First-principles data

N on O's site with added H near the interface of amorphous SiO2 on amorphous InGaZnO4, 1.3 Å into the amorphous InGaZnO4 from interface 1
functional: HSE06
remark: one site in one model
net spin magnetic moment in charge state 0: 0.00 Bohr magnetons

amorphous Ga-Zn oxide (Ga:Zn = 1:1), O atom (neighbours Ga at 1.85 Å (which has 4 O), Zn at 2.03 Å (4 O), Zn at 2.04 Å (4 O), Zn at 2.07 Å (5 O)), defect-free, quenched sample 8, 1 eV broadening, energy scale calibrated to ZnO's measured peak
functional: LAK with a full core hole on r²SCAN geometries
remark: such values missed their lab check; a learned potential made the glass
leading-edge position of the O K-edge XAS at σ_abs = 0.25 Mb: 532.51 eV
O K-edge XAS intensity-weighted average energy (IWAE, 528–548 eV): 538.52 eV
position of the 1st of 2 absorption peaks at the O K edge: 534.7 eV
energy of the 2nd of 2 maxima in the oxygen K-edge X-ray absorption spectrum: 541.1 eV

MoSi2 (molybdenum silicide) (No. 139), O interstitial, under 1 bar each of H2O and H2, if no compound forms
functional: RPBE on rescaled r²SCAN geometries
remark: not checked against measurements
log10 of the oxygen solubility (atoms per host atom) at 100 °C: -51.4
log10 of the oxygen solubility (atoms per host atom) at 400 °C: -29.5
log10 of the oxygen solubility (atoms per host atom) at 800 °C: -19.1

Mo(110) (clean), band of the umbrella of CH3 bonded to C (2 modes per cell) at the reacting site after the step AlMe2(OiPr) → AlMe(OiPr)* + Me*, 1.1 nm² cell
functional: rev-vdW-DF2
remark: not checked against measurements; the product may have lower forms
absolute IR intensity A per cell (E-field perpendicular to the surface): 6.4 km/mol

amorphous Ga-Zn-O with Ga:Zn = 5:1, O atom (bonded to 2 Ga and 1 Zn; 3.19 Å from the defect) at interstitial H (charge -1; as H on metal; nearest metals Ga at 1.7 Å, Ga at 1.8 Å, Ga at 2.8 Å, Ga at 3.0 Å and Ga at 3.6 Å)
functional: HSE06 on r²SCAN geometries
remark: such values missed their lab check; a learned potential made the glass; usually not the lowest form at this charge; includes a lasting rearrangement of the glass
¹⁷O NMR quadrupolar coupling parameter C_Q: 5.28 MHz

HfSiO4 (I41/amd), Er on Hf's site
functional: r2SCAN
d_min(Er–O), q = 0: 2.14 angstrom
displacement of Er from the lattice site in charge state 0: 0.10 angstrom

Ta3N5 (Cmcm), Ir on Ta's site, on the 8f site with 6 N neighbours at a mean 2.09 Å
functional: HSE06
remark: spin-orbit coupling matters here, and is left out; less sure for a partly filled d or f shell; a charge may not be stable
(5+/4+) thermodynamic transition level above the valence band edge: 0.49 eV
(5+/4+) thermodynamic transition level below the conduction band edge: 1.78 eV
(4+/3+) thermodynamic transition level above the valence band edge: 0.64 eV
(4+/3+) thermodynamic transition level below the conduction band edge: 1.63 eV
(3+/2+) thermodynamic transition level above the valence band edge: 0.79 eV
(3+/2+) thermodynamic transition level below the conduction band edge: 1.48 eV

baddeleyite-type HfO2, pair made of a Sr atom occupying a Hf lattice site and a Ti atom occupying a Hf lattice site, charge -1, spin 1/2, about C1 symmetry, nucleus: O with 1 O at 2.12 Å and 3 Hf at 2.13 to 2.20 Å, with the most spin
functional: HSE06
remark: this charge is never the stable one
isotropic part of the ¹⁷O hyperfine tensor: -72.3 MHz
uniaxial hyperfine constant b of the oxygen-17 nucleus (A∥ = a + 2b): -95.7 MHz
oxygen-17 quadrupole coupling constant (QCC): -8.86 MHz
η_EFG: 0.15
N↑ − N↓ in the atom's Voronoi cell: 0.589 electrons
spin-up minus spin-down s occupation in the atom's PAW sphere: 0.013 electrons

the gas-phase dissociative ionization e⁻ + Y(OH)(OEt)2 → Y(OH)(OEt)⁺ + OEt + 2 e⁻
functional: ωB97M-V//ωB97X-D3(BJ)
remark: not checked against measurements; a structure keeps a stray imaginary mode
thermodynamic energy threshold E_thr at 0 K: 10.19 eV

HfZrO4 (hafnium zirconium oxide) (No. 7), pair made of a C atom occupying an O lattice site and a W atom occupying a Hf lattice site, polar orthorhombic phase, Hf and Zr in alternate (001) planes, charge +1, spin 1/2, on the O site with 2 Hf and 1 Zr at a mean 2.11 Å, about C1 symmetry, nucleus: Hf with 6 O at 2.03 to 2.23 Å and 1 C at 2.36 Å, 2.36 Å from the atom with the most spin
functional: r²SCAN on HSE06 geometries
remark: hardly checked against measurements for such a metal; this charge is never the stable one; the isotropic part lacks core polarization
isotropic hyperfine coupling constant of ¹⁷⁷Hf: -13.2 MHz
axial part (A∥ − A_iso)/2 of the ¹⁷⁷Hf hyperfine tensor: -0.65 MHz

Mo3Al (Pm-3n), Na on Al's site
functional: PBEsol on r²SCAN geometries
remark: not checked against measurements
heat of solution of sodium (references: bulk Na and bulk Al): 4.61 eV

reactant complex of the gas-phase ligand exchange Sb(N(CH3)2)3 + Al(CH3)3 → Sb(N(CH3)2)2(CH3) + Al(N(CH3)2)(CH3)2, singlet
functional: ωB97X-D3(BJ)
Sb-N internuclear distance for the bond broken in going from reactants to products: 2.13 angstrom
Mayer bond order for the antimony–nitrogen bond that undergoes cleavage in the reaction: 0.67
Al-C internuclear distance for the bond broken in going from reactants to products: 1.99 angstrom
Mayer bond order for the aluminum–carbon bond that undergoes cleavage in the reaction: 1.02
Sb–C separation for the bond created by the reaction: 3.52 angstrom
Mayer bond order of the Sb–C bond formed in the reaction: 0.03